First-principles data

Heusler SmAu2In; r2SCAN meta-GGA; unscreened free-electron (Drude) plasma energy: 6.04 eV; lowest-energy plasmon: 12.20 eV; plasmonic quality factor −ε_1/ε_2 at 633 nm: 1.5; solar absorptance of an opaque sample: 30 %; daylight transmission at 10 nm thickness: 39 %; absorptive part ε_2 of the interband dielectric function averaged from 800 to 2500 nm: 44
NiVTe2 in Pmna, no. 53; r²SCAN + SOC; magnetocrystalline anisotropy constant: 1.27 MJ/m³; magnetocrystalline anisotropy energy: 0.69 meV per magnetic atom